Computed values

Within SevenNet-0 (machine-learned potential), Li2BaPH (space group Cmcm) is found to have a bulk modulus B of 37 GPa.

Within PET-MAD-S 1.6 (machine-learned potential), Cd2NF (space group #227) is found to have a bulk modulus B of 100 GPa.

Cs2AgAuSe2 (space group P-6m2) was studied in PBEsol, where its bulk modulus B equals 34 GPa.

Within WC, BaCa3O4 (space group Pm-3m) is found to have a bulk modulus B of 99 GPa.